{"formula": "a-GeSe", "case": "reaction Ge-Se + CH3OH → Ge-OCH3 + H-Se of one molecule with one Ge-Se bond, at one 2.42 Å bond picked as typical, with the attacked Ge bonded to 3 Se and 1 Ge, and the leaving Se to 2 Ge at an angle of 93° to the bond, before the molecule comes", "xc": "r2SCAN+rVV10", "remark": "a learned potential made the glass", "atoms-in-molecules (AIM) charge on the Ge undergoing attack [e]": 0.64, "q_Bader(leaving Se) [e]": -0.57}